{"compound": "Ag₃Mn₃VSe₈", "space_group": "R3̄m, #166", "method": "PBEsol", "remark": "without LO-TO splitting", "highest optical phonon frequency at Γ [cm^-1]": 243}